Simulation summary

Calculations on a surface O atom (bonded to 3 Hf, and to Al of the adsorbate; 1.1 Å below the adsorbate-free surface's top heavy atom) beside intact adsorbed AlCl3 on hydroxyl-covered monoclinic HfO2(-111) with OH densities of 2.3 nm⁻² (terminal) and 2.3 nm⁻² (bridging) (coverage 0.76 per nm²) with r2SCAN+rVV10 yield a minimum bond distance r_min(O–Hf) of 2.23 Å, a d_max(O–Hf) of 2.27 Å and an O–Al bond length to the adsorbate of 1.94 Å.